Relaxed structures from a DFT study of B on Si's site next to Ti on Si's site in Si3N4 (P63/m)

They can include metastable forms and reference structures, such as a clean host or a free molecule. Learned potentials proposed many of the starting structures, and made any amorphous part.

A periodic cell (BN96Si70Ti, net moment 1 μB), relaxed in HSE06:
168
Lattice="0 -13.1593 0 11.3963 -6.5797 0 -3.7988 6.5797 11.6104" pbc="T T T"
N 8.618 -15.332 0.716
Si 5.38 -14.7 0.712
Si 10.021 -14.31 0.707
N 5.153 -12.987 0.694
N 1.37 -11.189 0.729
N 8.97 -11.198 0.7
Si -0.205 -10.469 0.727
Si 7.38 -10.512 0.672
N 0.014 -8.759 0.715
N 4.823 -8.766 0.728
Si 1.609 -8.093 0.731
Si 9.188 -8.091 0.742
N 1.408 -6.371 0.725
N 9.008 -6.37 0.739
N 5.173 -4.638 0.741
Si 3.591 -3.928 0.73
N 1.01 -2.164 0.732
N 3.793 -2.214 0.726
Si 2.424 -1.156 0.73
N 7.597 -8.789 0.824
Si 6.203 -7.731 0.81
N 6.503 -11.043 2.038
Si 5.109 -12.044 2.143
N 10.376 -17.522 2.171
Si 7.804 -15.832 2.17
N 6.224 -15.118 2.169
N 2.396 -13.357 2.18
N 9.983 -13.361 2.162
Si 2.194 -11.63 2.185
Si 9.804 -11.639 2.163
N 3.779 -10.955 2.191
Si 4.056 -9.237 2.205
N 2.457 -8.531 2.185
N 10.018 -8.531 2.195
Si 1.372 -5.42 2.173
Si 8.986 -5.388 2.173
Si 6.002 -5.105 2.203
N -0.006 -4.376 2.166
N 2.773 -4.405 2.177
N 7.586 -4.388 2.172
Si 0.21 -2.665 2.184
N 6.144 -6.826 2.284
N 8.614 -15.331 3.624
Si 5.388 -14.683 3.626
Si 10.016 -14.306 3.62
N 5.188 -12.956 3.626
N 1.351 -11.195 3.636
N 8.987 -11.181 3.621
Si -0.219 -10.466 3.634
Ti 7.245 -10.43 3.623
N 0.008 -8.756 3.624
N 4.96 -8.764 3.624
N 7.529 -8.493 3.626
Si 1.602 -8.086 3.623
Si 9.231 -7.984 3.631
B 6.143 -7.65 3.624
N 1.392 -6.365 3.622
N 9.103 -6.29 3.631
N 5.169 -4.582 3.623
Si 3.586 -3.902 3.622
N 1.016 -2.161 3.632
N 3.794 -2.188 3.629
Si 2.422 -1.144 3.635
Si 4.056 -9.238 5.044
N 6.144 -6.827 4.964
Si 6.002 -5.106 5.042
Si 5.109 -12.044 5.109
Si 2.193 -11.631 5.086
N 3.778 -10.955 5.067
N 2.457 -8.531 5.061
N -1.414 -6.781 5.076
Si 1.372 -5.42 5.071
Si 8.986 -5.388 5.091
Si -1.593 -5.058 5.079
N -0.005 -4.375 5.085
N 2.773 -4.405 5.066
N 7.586 -4.389 5.078
Si 0.211 -2.664 5.079
Si 7.803 -2.673 5.078
N 6.224 -1.959 5.083
N -1.378 -1.95 5.067
N 2.397 -0.199 5.092
N -1.02 2.216 5.097
N 6.503 -11.042 5.208
N 7.598 -8.788 6.43
Si 6.203 -7.731 6.439
N 8.617 -15.332 6.532
N 1.368 -11.194 6.546
N 8.97 -11.193 6.541
Si -0.206 -10.47 6.545
N 0.013 -8.76 6.529
N 4.824 -8.767 6.52
Si 1.609 -8.094 6.514
Si 9.189 -8.09 6.521
Si -1.376 -7.731 6.528
N 1.406 -6.372 6.517
N 9.009 -6.369 6.525
N 5.174 -4.638 6.503
Si 3.593 -3.928 6.511
N 1.011 -2.162 6.532
N 3.793 -2.214 6.536
Si 5.38 -1.541 6.54
Si 2.425 -1.156 6.545
N 5.154 -12.987 6.559
Si 7.38 -10.51 6.573
N 6.208 -6.802 7.926
Si 5.17 -12.018 7.997
N 3.799 -10.972 7.983
N 6.579 -11 8.018
Si 4.015 -9.257 7.967
N 2.432 -8.55 7.969
N -1.406 -6.787 7.985
Si 1.378 -5.43 7.969
Si -1.586 -5.064 7.99
Si 6.016 -5.078 7.95
N 0.002 -4.385 7.983
N 2.782 -4.416 7.96
N 7.602 -4.39 7.976
Si 0.211 -2.67 7.984
Si 7.811 -2.676 7.984
N -1.38 -1.972 7.973
N 6.222 -1.98 7.99
N 2.396 -0.215 8.005
Si -2.415 1.153 7.982
Si 2.209 1.51 7.994
N -1.016 2.177 7.989
N 0.002 -8.78 9.433
N 4.819 -8.755 9.419
N 7.602 -8.78 9.402
Si 1.592 -8.106 9.42
Si -1.377 -7.737 9.436
Si 6.221 -7.738 9.394
N 1.402 -6.384 9.415
N -2.42 -4.614 9.442
N 5.179 -4.627 9.403
Si 3.595 -3.923 9.402
N 1.016 -2.173 9.438
Si -2.205 -1.521 9.432
Si 5.389 -1.527 9.443
N -2.389 0.201 9.431
N 5.208 0.196 9.449
N 1.375 1.952 9.449
Si -0.206 2.664 9.442
N -2.785 4.408 9.438
Si 7.391 -10.494 9.451
N 3.801 -2.206 9.46
Si 2.421 -1.16 9.466
N 2.782 -4.423 10.838
Si 5.18 -12.007 10.893
N 3.802 -10.969 10.884
N 6.58 -10.982 10.897
Si 4.015 -9.254 10.874
N 2.427 -8.557 10.873
N -1.408 -6.789 10.888
N 6.197 -6.792 10.854
Si 1.372 -5.439 10.866
Si -1.588 -5.065 10.893
Si 6.012 -5.069 10.86
N 0.001 -4.39 10.887
N 7.599 -4.388 10.878
Si 0.215 -2.676 10.892
Si 7.807 -2.673 10.891
N -1.368 -1.968 10.884
N 6.215 -1.977 10.901
N 2.409 -0.223 10.932
Si -2.419 1.151 10.882
Si 2.215 1.503 10.904
N -1.017 2.165 10.888

A periodic cell (BN96Si70Ti, charge -1), relaxed in HSE06:
168
Lattice="0 -13.1593 0 11.3963 -6.5797 0 -3.7988 6.5797 11.6104" pbc="T T T"
N 8.619 -15.333 0.717
Si 5.382 -14.697 0.713
Si 10.021 -14.308 0.713
N 5.157 -12.986 0.693
N 1.37 -11.19 0.73
N 8.967 -11.196 0.699
Si -0.208 -10.473 0.735
Si 7.376 -10.495 0.659
N 0.014 -8.761 0.728
N 4.823 -8.758 0.727
N 7.598 -8.783 0.713
Si 1.611 -8.096 0.736
Si 9.18 -8.102 0.734
N 1.409 -6.373 0.725
N 9.011 -6.375 0.738
N 5.175 -4.637 0.74
Si 3.595 -3.929 0.731
N 1.011 -2.166 0.731
N 3.794 -2.213 0.724
Si 2.423 -1.159 0.731
Si 6.219 -7.734 0.801
N 6.495 -11.01 2.014
Si 5.132 -12.027 2.139
N 10.373 -17.531 2.177
Si 7.804 -15.84 2.17
N 6.226 -15.117 2.169
N 2.393 -13.36 2.18
N 9.982 -13.359 2.165
Si 2.199 -11.631 2.186
Si 9.791 -11.63 2.171
N 3.78 -10.957 2.188
Si 4.067 -9.239 2.208
N 2.46 -8.533 2.187
N 10.008 -8.538 2.19
Si 1.368 -5.417 2.173
Si 8.982 -5.408 2.181
Si 6.004 -5.125 2.202
N -0.007 -4.376 2.163
N 2.775 -4.407 2.176
N 7.587 -4.394 2.171
Si 0.194 -2.66 2.183
N 6.159 -6.834 2.275
N 8.615 -15.335 3.624
Si 5.391 -14.672 3.625
Si 10.015 -14.304 3.621
N 5.203 -12.945 3.626
N 1.352 -11.196 3.635
N 8.983 -11.175 3.623
Si -0.22 -10.471 3.636
Ti 7.234 -10.355 3.624
N 0.007 -8.758 3.628
N 4.965 -8.778 3.626
N 7.527 -8.542 3.626
Si 1.604 -8.089 3.624
Si 9.154 -8.037 3.631
B 6.217 -7.689 3.625
N 1.391 -6.366 3.621
N 9.092 -6.316 3.633
N 5.172 -4.592 3.622
Si 3.593 -3.905 3.62
N 1.012 -2.164 3.631
N 3.797 -2.187 3.626
Si 2.417 -1.149 3.634
Si 4.067 -9.239 5.044
N 6.159 -6.835 4.975
Si 6.005 -5.125 5.042
Si 5.131 -12.026 5.113
Si 2.198 -11.632 5.085
N 3.779 -10.958 5.071
N 2.459 -8.534 5.061
N -1.415 -6.778 5.077
Si 1.368 -5.418 5.069
Si 8.983 -5.408 5.084
Si -1.605 -5.049 5.074
N -0.007 -4.375 5.088
N 2.775 -4.408 5.062
N 7.588 -4.394 5.079
Si 0.195 -2.66 5.079
Si 7.804 -2.681 5.077
N -1.388 -1.958 5.072
N 6.227 -1.958 5.08
N 2.393 -0.201 5.089
N -1.023 2.208 5.096
N 6.495 -11.009 5.234
Si 6.219 -7.734 6.449
N 8.619 -15.335 6.529
N 1.368 -11.193 6.543
N 8.967 -11.193 6.545
Si -0.208 -10.474 6.541
N 0.013 -8.762 6.529
N 4.823 -8.758 6.524
N 7.599 -8.782 6.539
Si 1.61 -8.097 6.512
Si 9.181 -8.101 6.529
Si -1.376 -7.729 6.526
N 1.406 -6.374 6.515
N 9.014 -6.373 6.529
N 5.177 -4.636 6.503
Si 3.596 -3.929 6.506
N 1.011 -2.165 6.532
N 3.795 -2.214 6.526
Si 5.382 -1.537 6.536
Si 2.423 -1.158 6.541
N 5.157 -12.985 6.559
Si 7.375 -10.493 6.588
N 6.202 -6.797 7.938
Si 5.173 -12.018 7.999
N 3.8 -10.971 7.984
N 6.58 -11.006 8.035
Si 4.019 -9.255 7.965
N 2.432 -8.552 7.97
N -1.406 -6.787 7.984
Si 1.378 -5.432 7.967
Si -1.588 -5.061 7.988
Si 6.016 -5.077 7.952
N 0.003 -4.387 7.985
N 2.784 -4.421 7.953
N 7.603 -4.39 7.976
Si 0.213 -2.67 7.986
Si 7.813 -2.677 7.981
N -1.372 -1.97 7.983
N 6.227 -1.977 7.986
N 2.392 -0.213 7.999
Si -2.416 1.149 7.98
Si 2.211 1.512 7.991
N -1.016 2.176 7.989
N 0.002 -8.78 9.433
N 4.82 -8.753 9.421
N 7.603 -8.779 9.438
Si 1.593 -8.107 9.42
Si -1.376 -7.736 9.435
Si 6.225 -7.736 9.4
N 1.4 -6.386 9.413
N -2.419 -4.613 9.446
N 5.182 -4.62 9.405
Si 3.596 -3.92 9.394
N 1.021 -2.176 9.439
N 3.802 -2.205 9.425
Si -2.204 -1.524 9.437
Si 5.39 -1.528 9.439
N -2.388 0.2 9.432
N 1.376 1.958 9.445
Si -0.206 2.664 9.44
N -2.779 4.405 9.435
Si 7.391 -10.493 9.461
Si 2.425 -1.158 9.461
N 5.204 0.194 9.451
N 2.784 -4.429 10.822
Si 5.179 -12.011 10.898
N 3.802 -10.969 10.883
N 6.579 -10.985 10.905
Si 4.016 -9.255 10.874
N 2.428 -8.557 10.873
N -1.408 -6.79 10.888
N 6.195 -6.789 10.861
Si 1.376 -5.438 10.865
Si -1.585 -5.064 10.895
Si 6.01 -5.065 10.865
N 0.004 -4.391 10.887
N 7.601 -4.388 10.876
Si 0.221 -2.675 10.896
Si 7.809 -2.673 10.889
N -1.365 -1.969 10.888
N 6.225 -1.973 10.891
N 2.402 -0.217 10.921
Si -2.42 1.149 10.883
Si 2.214 1.503 10.901
N -1.016 2.164 10.887

A periodic cell (BN96Si70Ti, charge -2, net moment 1 μB), relaxed in HSE06:
168
Lattice="0 -13.1593 0 11.3963 -6.5797 0 -3.7988 6.5797 11.6104" pbc="T T T"
Si 7.379 -10.504 0.643
N 8.619 -15.328 0.715
Si 5.373 -14.696 0.712
Si 10.027 -14.307 0.711
N 5.128 -12.996 0.686
N 1.37 -11.191 0.732
N 8.979 -11.191 0.692
Si -0.205 -10.471 0.739
N 0.019 -8.762 0.723
N 7.594 -8.782 0.695
N 4.816 -8.749 0.725
Si 1.616 -8.096 0.736
Si 9.173 -8.104 0.74
N 1.412 -6.373 0.722
N 9.01 -6.372 0.742
N 5.177 -4.62 0.732
Si 3.592 -3.929 0.729
N 1.007 -2.167 0.732
N 3.786 -2.216 0.724
Si 2.418 -1.159 0.733
Si 6.217 -7.731 0.803
N 6.478 -11.029 1.932
Si 5.146 -12.014 2.137
N 10.372 -17.519 2.177
Si 7.803 -15.831 2.17
N 6.222 -15.116 2.167
N 2.38 -13.362 2.182
N 9.997 -13.364 2.157
Si 2.199 -11.633 2.19
Si 9.776 -11.629 2.19
N 3.772 -10.961 2.189
Si 4.073 -9.247 2.211
N 2.461 -8.534 2.187
N 10.001 -8.536 2.192
Si 1.362 -5.416 2.171
Si 8.985 -5.403 2.185
Si 6.002 -5.11 2.196
N -0.008 -4.378 2.155
N 2.777 -4.412 2.174
N 7.589 -4.385 2.17
Si 0.182 -2.664 2.185
N 6.135 -6.811 2.261
N 8.613 -15.325 3.623
Si 5.387 -14.663 3.625
Si 10.017 -14.295 3.621
N 5.199 -12.944 3.627
N 1.345 -11.199 3.636
N 8.983 -11.217 3.623
Si -0.222 -10.466 3.638
Ti 7.137 -10.333 3.624
N 0.009 -8.756 3.629
N 4.966 -8.782 3.625
N 7.506 -8.46 3.624
Si 1.606 -8.089 3.623
Si 9.119 -8.036 3.63
B 6.242 -7.659 3.624
N 1.392 -6.366 3.619
N 9.12 -6.3 3.633
N 5.176 -4.574 3.62
Si 3.591 -3.902 3.617
N 1.007 -2.169 3.631
N 3.792 -2.185 3.624
Si 2.409 -1.151 3.634
Si 4.072 -9.248 5.039
N 6.136 -6.812 4.986
Si 6.004 -5.11 5.044
Si 5.144 -12.014 5.117
Si 2.197 -11.634 5.083
N 3.77 -10.961 5.072
N 2.46 -8.535 5.061
N -1.4 -6.784 5.086
Si 1.362 -5.416 5.068
Si 8.986 -5.403 5.081
Si -1.62 -5.048 5.055
N -0.008 -4.377 5.094
N 2.777 -4.413 5.058
N 7.59 -4.386 5.078
Si 0.183 -2.663 5.077
Si 7.802 -2.672 5.077
N -1.395 -1.956 5.069
N 6.223 -1.955 5.082
N 2.38 -0.203 5.088
N -1.024 2.22 5.101
N 6.477 -11.029 5.315
Si 6.217 -7.732 6.444
N 8.62 -15.33 6.532
N 1.367 -11.195 6.543
Si -0.206 -10.472 6.544
N 0.017 -8.763 6.538
N 4.815 -8.749 6.525
Si 1.614 -8.097 6.51
Si 9.175 -8.105 6.522
Si -1.371 -7.727 6.528
N 1.409 -6.375 6.514
N 9.015 -6.371 6.526
N 5.181 -4.619 6.506
Si 3.595 -3.929 6.5
N 1.007 -2.165 6.53
N 3.787 -2.216 6.522
Si 5.373 -1.535 6.538
Si 2.419 -1.158 6.538
N 5.127 -12.995 6.568
N 8.979 -11.189 6.553
Si 7.378 -10.503 6.603
N 7.594 -8.781 6.554
N 6.201 -6.794 7.938
N 2.787 -4.425 7.944
Si 5.178 -12.018 7.997
N 3.802 -10.969 7.986
Si 4.02 -9.254 7.963
N 2.431 -8.553 7.971
N -1.402 -6.787 7.989
Si 1.38 -5.433 7.966
Si -1.584 -5.059 7.987
Si 6.018 -5.074 7.95
N 0.009 -4.386 7.992
N 7.606 -4.388 7.973
Si 0.212 -2.669 7.984
Si 7.812 -2.675 7.981
N -1.372 -1.968 7.981
N 6.226 -1.975 7.987
N 2.385 -0.213 7.998
Si -2.415 1.149 7.977
Si 2.214 1.512 7.988
N -1.016 2.176 7.99
N 6.586 -11.012 8.061
N 0.001 -8.78 9.436
N 7.604 -8.78 9.443
N 4.819 -8.749 9.421
Si 1.592 -8.106 9.42
Si -1.377 -7.735 9.437
Si 6.226 -7.735 9.398
N 1.398 -6.387 9.411
N 5.189 -4.616 9.401
Si 3.6 -3.921 9.382
N 1.02 -2.174 9.438
N 3.802 -2.204 9.414
Si -2.204 -1.526 9.434
Si 5.389 -1.526 9.441
N -2.386 0.2 9.429
N 1.378 1.96 9.442
Si -0.205 2.665 9.44
N -2.781 4.406 9.436
Si 7.396 -10.495 9.473
N -2.411 -4.61 9.451
Si 2.424 -1.158 9.46
N 5.2 0.195 9.455
N 2.791 -4.435 10.796
Si 5.18 -12.011 10.901
N 3.804 -10.967 10.882
N 6.581 -10.986 10.914
Si 4.016 -9.252 10.874
N 2.426 -8.558 10.873
N -1.414 -6.79 10.89
N 6.2 -6.789 10.857
Si 1.382 -5.439 10.868
Si -1.579 -5.063 10.899
Si 6.013 -5.064 10.866
N 0.008 -4.39 10.888
N 7.605 -4.387 10.868
Si 0.223 -2.674 10.897
Si 7.806 -2.672 10.89
N -1.364 -1.969 10.886
N 6.224 -1.969 10.892
N 2.398 -0.214 10.917
Si -2.419 1.148 10.88
Si 2.215 1.506 10.898
N -1.014 2.161 10.884

A periodic cell (BN96Si70Ti, net moment 1 μB), relaxed in DD-r2SCAN (24.8% exact exchange):
168
Lattice="0 -13.1054 0 11.3496 -6.5527 0 -3.7832 6.5527 11.5686" pbc="T T T"
N 8.58 -15.269 0.714
Si 5.356 -14.637 0.71
Si 9.977 -14.253 0.705
N 5.13 -12.931 0.692
N 8.935 -11.152 0.698
N 1.364 -11.143 0.726
Si 7.352 -10.467 0.67
Si -0.203 -10.426 0.725
N 0.013 -8.723 0.713
N 4.8 -8.731 0.726
Si 1.601 -8.056 0.729
Si 9.147 -8.055 0.739
N 1.401 -6.342 0.723
N 8.97 -6.341 0.737
N 5.153 -4.618 0.738
Si 3.578 -3.911 0.728
N 1.004 -2.156 0.729
N 3.776 -2.203 0.724
Si 2.411 -1.153 0.728
N 7.564 -8.752 0.823
Si 6.175 -7.701 0.806
N 6.477 -10.999 2.029
Si 5.087 -11.993 2.136
N 10.334 -17.448 2.164
Si 7.768 -15.765 2.162
N 6.195 -15.054 2.162
N 2.384 -13.304 2.173
N 9.942 -13.308 2.155
Si 2.184 -11.585 2.178
Si 9.764 -11.593 2.155
N 3.761 -10.91 2.184
Si 4.035 -9.199 2.197
N 2.443 -8.494 2.177
N 9.975 -8.493 2.187
Si 1.368 -5.395 2.166
Si 8.949 -5.362 2.165
Si 5.976 -5.084 2.195
N -0.006 -4.357 2.159
N 2.763 -4.385 2.17
N 7.554 -4.368 2.165
Si 0.207 -2.654 2.176
N 6.117 -6.797 2.273
N 8.575 -15.268 3.611
Si 5.364 -14.619 3.613
Si 9.972 -14.248 3.608
N 5.165 -12.9 3.614
N 1.346 -11.149 3.623
N 8.954 -11.138 3.609
Si -0.217 -10.423 3.622
Ti 7.217 -10.394 3.61
N 0.007 -8.719 3.612
N 4.935 -8.731 3.612
N 7.504 -8.456 3.614
Si 1.593 -8.05 3.611
Si 9.202 -7.944 3.619
B 6.11 -7.613 3.612
N 1.385 -6.336 3.61
N 9.064 -6.26 3.619
N 5.149 -4.563 3.61
Si 3.572 -3.886 3.61
N 1.009 -2.154 3.619
N 3.777 -2.178 3.616
Si 2.409 -1.14 3.623
Si 4.035 -9.199 5.028
N 2.443 -8.495 5.044
N 6.116 -6.798 4.951
Si 5.977 -5.084 5.025
N 2.763 -4.385 5.049
Si 5.087 -11.992 5.092
Si 2.183 -11.586 5.069
N 3.761 -10.91 5.05
N -1.409 -6.754 5.059
Si 1.368 -5.395 5.054
Si 8.95 -5.362 5.073
Si -1.586 -5.039 5.063
N -0.006 -4.357 5.067
N 7.554 -4.369 5.06
Si 0.207 -2.653 5.062
Si 7.767 -2.66 5.06
N -1.374 -1.939 5.05
N 6.194 -1.949 5.065
N 2.385 -0.2 5.074
N -1.015 2.21 5.08
N 6.477 -10.998 5.192
N 7.565 -8.751 6.406
Si 6.175 -7.701 6.418
N 8.578 -15.269 6.509
N 5.131 -12.93 6.536
N 1.363 -11.148 6.523
N 8.935 -11.147 6.518
Si -0.204 -10.427 6.522
N 0.012 -8.723 6.507
N 4.801 -8.732 6.498
Si 1.6 -8.058 6.492
Si 9.148 -8.054 6.498
Si -1.373 -7.7 6.506
N 1.4 -6.343 6.495
N 8.971 -6.339 6.502
N 5.154 -4.617 6.481
Si 3.579 -3.911 6.489
N 1.004 -2.155 6.51
N 3.776 -2.203 6.513
Si 5.356 -1.531 6.517
Si 2.412 -1.152 6.522
Si 7.351 -10.465 6.55
Si 3.994 -9.218 7.939
N 2.419 -8.513 7.942
N 6.181 -6.776 7.899
Si 1.373 -5.405 7.942
Si 5.991 -5.058 7.923
N 2.771 -4.395 7.933
N 7.569 -4.371 7.947
N -1.378 -1.962 7.945
Si 5.149 -11.966 7.969
N 6.553 -10.953 7.989
N 3.782 -10.926 7.955
N -1.402 -6.76 7.957
Si -1.58 -5.045 7.962
N 0.001 -4.366 7.955
Si 0.206 -2.658 7.956
Si 7.775 -2.664 7.955
N 6.193 -1.97 7.962
N 2.384 -0.215 7.977
Si -2.405 1.152 7.954
Si 2.2 1.502 7.966
N -1.012 2.17 7.961
Si 7.362 -10.45 9.418
N 0 -8.743 9.399
N 4.796 -8.719 9.386
N 7.57 -8.743 9.371
Si 1.583 -8.069 9.387
Si -1.375 -7.707 9.402
Si 6.193 -7.707 9.361
N 1.395 -6.354 9.382
N -2.41 -4.595 9.409
N 5.158 -4.608 9.37
Si 3.581 -3.906 9.369
N 1.008 -2.164 9.405
N 3.784 -2.196 9.425
Si -2.199 -1.512 9.399
Si 5.365 -1.517 9.41
Si 2.409 -1.156 9.432
N -2.381 0.204 9.397
N 5.185 0.198 9.416
N 1.371 1.944 9.416
Si -0.204 2.654 9.409
N -2.777 4.389 9.405
N 3.785 -10.924 10.845
Si 3.994 -9.215 10.835
N 2.413 -8.52 10.835
N -1.404 -6.763 10.849
N 6.17 -6.765 10.816
Si 1.366 -5.414 10.828
Si 5.987 -5.05 10.821
N 0 -4.372 10.848
N 2.771 -4.402 10.8
N 7.567 -4.369 10.839
N -1.365 -1.958 10.845
Si -2.409 1.149 10.844
N -1.012 2.159 10.849
Si 5.159 -11.955 10.855
N 6.553 -10.935 10.858
Si -1.582 -5.046 10.854
Si 0.21 -2.664 10.854
Si 7.771 -2.661 10.852
N 6.186 -1.966 10.862
N 2.397 -0.223 10.893
Si 2.205 1.495 10.865

A periodic cell (BN96Si70Ti, charge -1), relaxed in DD-r2SCAN (24.8% exact exchange):
168
Lattice="0 -13.1054 0 11.3496 -6.5527 0 -3.7832 6.5527 11.5686" pbc="T T T"
N 8.58 -15.27 0.715
Si 5.357 -14.633 0.711
Si 9.977 -14.25 0.711
N 5.133 -12.929 0.691
N 1.364 -11.144 0.728
N 8.931 -11.149 0.697
Si 7.347 -10.451 0.658
Si -0.207 -10.429 0.733
N 0.012 -8.724 0.725
N 4.8 -8.723 0.725
N 7.565 -8.746 0.712
Si 1.602 -8.058 0.734
Si 9.14 -8.064 0.733
N 1.401 -6.342 0.723
N 8.972 -6.344 0.736
N 5.154 -4.615 0.737
Si 3.58 -3.911 0.728
N 1.004 -2.158 0.729
N 3.776 -2.202 0.722
Si 2.409 -1.154 0.729
Si 6.19 -7.703 0.798
N 6.468 -10.964 2.004
Si 5.11 -11.974 2.132
N 10.33 -17.456 2.17
Si 7.768 -15.772 2.163
N 6.196 -15.053 2.162
N 2.38 -13.306 2.173
N 9.94 -13.305 2.158
Si 2.188 -11.585 2.179
Si 9.75 -11.583 2.164
N 3.762 -10.912 2.18
Si 4.045 -9.2 2.2
N 2.446 -8.495 2.18
N 9.965 -8.499 2.182
Si 1.363 -5.392 2.166
Si 8.945 -5.382 2.174
Si 5.978 -5.102 2.194
N -0.009 -4.356 2.156
N 2.764 -4.386 2.169
N 7.555 -4.373 2.165
Si 0.19 -2.648 2.176
N 6.132 -6.804 2.263
N 8.576 -15.271 3.611
Si 5.366 -14.608 3.612
Si 9.97 -14.245 3.609
N 5.179 -12.888 3.614
N 1.347 -11.149 3.623
N 8.948 -11.129 3.61
Si -0.219 -10.426 3.623
Ti 7.203 -10.311 3.611
N 0.006 -8.72 3.616
N 4.94 -8.746 3.613
N 7.5 -8.504 3.614
Si 1.595 -8.051 3.612
Si 9.118 -7.998 3.619
B 6.192 -7.657 3.613
N 1.384 -6.336 3.609
N 9.052 -6.286 3.62
N 5.151 -4.571 3.61
Si 3.578 -3.887 3.608
N 1.004 -2.155 3.619
N 3.78 -2.176 3.613
Si 2.404 -1.145 3.621
Si 4.045 -9.2 5.027
N 2.445 -8.496 5.044
N 6.133 -6.804 4.962
Si 5.979 -5.102 5.026
N 2.764 -4.386 5.045
Si 5.109 -11.974 5.096
Si 2.187 -11.586 5.067
N 3.761 -10.912 5.055
N -1.41 -6.751 5.06
Si 1.363 -5.392 5.052
Si 8.946 -5.382 5.067
Si -1.599 -5.029 5.056
N -0.009 -4.356 5.07
N 7.555 -4.374 5.061
Si 7.767 -2.667 5.059
Si 0.191 -2.647 5.062
N -1.385 -1.946 5.055
N 6.197 -1.947 5.063
N 2.38 -0.201 5.071
N -1.019 2.202 5.078
N 6.467 -10.963 5.218
Si 6.19 -7.703 6.427
N 8.58 -15.271 6.507
N 5.133 -12.928 6.537
N 1.362 -11.147 6.52
N 8.931 -11.147 6.523
Si -0.207 -10.43 6.518
N 0.011 -8.725 6.506
N 4.799 -8.723 6.502
N 7.566 -8.745 6.516
Si 1.601 -8.059 6.489
Si 9.141 -8.063 6.506
Si -1.374 -7.698 6.503
N 1.398 -6.344 6.492
N 8.975 -6.343 6.506
N 5.156 -4.615 6.481
Si 3.582 -3.911 6.483
N 1.004 -2.157 6.509
N 3.777 -2.202 6.504
Si 5.357 -1.527 6.513
Si 2.409 -1.154 6.518
Si 7.346 -10.449 6.565
Si 3.998 -9.215 7.938
N 2.418 -8.514 7.942
N 6.175 -6.769 7.911
Si 1.372 -5.406 7.939
Si 5.99 -5.056 7.925
N 2.773 -4.399 7.925
N 7.57 -4.371 7.948
Si 5.152 -11.965 7.971
N 6.553 -10.958 8.007
N 3.782 -10.924 7.956
N -1.401 -6.76 7.957
Si -1.582 -5.041 7.96
N 0.002 -4.367 7.957
Si 0.208 -2.657 7.958
Si 7.777 -2.664 7.953
N -1.37 -1.959 7.955
N 6.198 -1.966 7.958
N 2.38 -0.212 7.971
Si -2.406 1.149 7.952
Si 2.201 1.505 7.963
N -1.012 2.17 7.961
Si 7.362 -10.449 9.428
N 0 -8.742 9.4
N 4.797 -8.717 9.388
N 7.57 -8.741 9.404
Si 1.584 -8.069 9.386
Si -1.374 -7.705 9.402
Si 6.195 -7.704 9.367
N 1.392 -6.356 9.379
N -2.409 -4.594 9.412
N 5.161 -4.6 9.372
Si 3.582 -3.903 9.361
N 1.013 -2.167 9.406
N 3.785 -2.194 9.392
Si -2.198 -1.514 9.403
Si 5.365 -1.518 9.406
Si 2.411 -1.154 9.427
N -2.38 0.204 9.399
N 5.18 0.197 9.418
N 1.371 1.95 9.412
Si -0.205 2.655 9.407
N -2.772 4.387 9.402
N 3.785 -10.923 10.845
Si 3.995 -9.215 10.836
N 2.414 -8.519 10.835
N -1.405 -6.762 10.849
N 6.168 -6.762 10.823
Si 1.37 -5.412 10.826
Si 5.984 -5.046 10.826
N 0.002 -4.371 10.848
N 2.772 -4.408 10.784
N 7.568 -4.368 10.837
N -1.363 -1.958 10.85
Si -2.41 1.149 10.844
N -1.011 2.159 10.848
Si 5.158 -11.958 10.859
N 6.552 -10.937 10.866
Si -1.58 -5.044 10.856
Si 0.215 -2.662 10.857
Si 7.772 -2.66 10.85
N 6.195 -1.962 10.853
N 2.39 -0.217 10.881
Si 2.204 1.496 10.862
